Simulation summary

Q: What does r²SCAN give for a Ti dopant on a Zr site (14-fold site) in orthorhombic SnAl2Zr5 (Fmmm, orthorhombic) (1 in 20)?
A: The energy of substitution is 0.26 eV.

Q: What does r²SCAN give for a Na dopant on a Ca site in trigonal Al2LaCaSi2 (P-3m1, trigonal) (1 in 4)?
A: The energy of substitution is 1.52 eV.